First-principles data

| Formula | Symmetry | Theory | ΔH_f [eV per atom] |
|---|---|---|---|
| Cs2SnP2Se6 | P21/c | DFT (PBEsol) | -0.60 |